Calculated properties

[r2SCAN+rVV10 shifted to the HSE06 gap] C₂₂H₂₂N₄NiO₄ [P1̄]: refractive index at 589 nm (at 22° from c) = 1.64, refractive index at 589 nm (at 30° from b) = 1.82, refractive index at 589 nm (at 34° from a) = 1.83